Zr₃GeS₂Se₆ (P1, triclinic) | DFT-LDA (remark: doubtful: it includes the strain energy of another functional's geometry) | formation energy referenced to the P1̄ phases of Zr₂SSe₃ and Ge₂SSe₃: 49.52 meV per atom